orthorhombic Cs3H2F (Cmmm, No. 65) by hybrid DFT (HSE06) → energy relative to the ordered I4/mmm structure 0.825 meV per atom
tetragonal Zr4PtIn2Ga (P4mm, No. 99) by hybrid DFT (HSE06) (remark: doubtful: it includes the strain energy of another functional's geometry) → energy relative to the ordered I4/mmm structure -14.24 meV per atom
orthorhombic V6WPd (Pmmm, No. 47) by hybrid DFT (HSE06) (remark: doubtful: it includes the strain energy of another functional's geometry) → energy relative to the ordered I4/mmm structure -44.58 meV per atom
orthorhombic Li3UO4 (Pmmm, No. 47) by PBEsol+U+SOC (remark: doubtful: it includes the strain energy of another functional's geometry) → energy relative to the ordered I4/mmm structure 177.5 meV per atom
orthorhombic TiNbRh6In4 (Cmmm, No. 65) by HISS (remark: doubtful: it includes the strain energy of another functional's geometry) → energy relative to the ordered I4/mmm structure 4.803 meV per atom
TiRu4Al3 (Cmmm) by BEEF-vdW (remark: doubtful: it includes the strain energy of another functional's geometry) → energy relative to the ordered I4/mmm structure 2.614 meV per atom
tetragonal Ca4Zn2N2BiSb (P4/mmm, No. 123), 0% unlike-species pairs, P4/mmm ordering by vdW-DF3-opt1 (remark: doubtful: it includes the strain energy of another functional's geometry) → energy relative to the ordered I4/mmm structure -1.758 meV per atom
NbW5Mo2 (P42/mmc) by MS-B86bl (remark: doubtful: it includes the strain energy of another functional's geometry) → energy relative to the ordered I4/mmm structure 2.338 meV per atom